{"formula": "monoclinic HfO2", "sg": "P21/c", "case": "interstitial H next to interstitial N, charge -1, spin 1/2, about C1 symmetry, nucleus: Hf with 7 O at 2.12 to 2.30 Å, 1 N at 2.21 Å and 1 H at 2.45 Å, 2.21 Å from the atom with the most spin", "xc": "DD-PBE0 on HSE06 geometries", "remark": "this charge is never the stable one; the isotropic part lacks core polarization", "A_iso(¹⁷⁷Hf) [MHz]": -23.4, "dipolar ¹⁷⁷Hf hyperfine coupling constant T (A∥ = a_iso + 2T) [MHz]": -0.51}